At the r²SCAN level, Na2AmO2(BO3) (space group Cmcm, No. 63) shows an energy above the ground-state hull of 5 meV per atom, a cohesion energy of 5.18 eV atom⁻¹, a ρ of 5.63 g/cm³ and a ΔH_f (incl. SOC) of -2.479 eV atom⁻¹.